| compound | symmetry | system | functional | calculated bandgap energy [eV] |
|---|---|---|---|---|
| AgCuAl2 | Pmm2, No. 25 | lattice fixed to that of AgCuZn2 | DFT-HSE06 | 0.00 |
| Zr4C2SbS | P-6m2, No. 187 | - | r²SCAN-L | 0.00 |